With r2SCAN, we obtain for tetragonal AlGaSb2 (I-42d) a ΔHf of -0.25 eV/atom. Calculations on monoclinic BiKSe2 (C2/c) with r2SCAN+rVV10 yield a ΔHf of -0.89 eV/atom. Experimentally, O2Si (P42/mnm) has a formation enthalpy of -874.4 kJ/mol (stishovite, 298 K). Calculations on stishovite (O2Si) with r2SCAN+rVV10 yield a ΔHf of -2.96 eV/atom. With r2SCAN, we obtain for UHf3C4 (Pm-3m) a ΔHf of -0.82 eV/atom.